DFT results

GGA-PBEsol predicts that ScRu2Co (space group P4/mmm, no. 123) has an average DOS within approximately ±0.2 eV of the Fermi level of 1.420 states/eV per atom, a Fermi-surface average of vF of 3.134 10⁵ m/s, a spin polarization ratio near the Fermi energy of -14.29 % and a highest spin moment of any atom of 0.458 μ_B. HSE predicts that AuCu5Sn2 (space group Pmm2, no. 25) has an average DOS within approximately ±0.2 eV of the Fermi level of 0.209 states/eV per atom.